Simulation summary

crystal & symmetry & method & remark & ΔEf [eV/atom] \\
\hline
ZrAgIn & P-62m, no. 189 & N12 & - & -0.18 \\
Fe5In & Cmmm, no. 65 & vdW-DF-cx & doubtful: it includes the strain energy of another functional's geometry & 0.19 \\